First-principles data

Calculations on H at the (10-12)[1-210] symmetric tilt grain boundary in hcp Ru (one solute atom per 0.69 nm²) with PBEsol (remark: the same calculation in r2SCAN missed its lab check) yield a segregation energy from an interstitial site in bulk Ru (negative if bound) (most stable site) of -0.11 eV.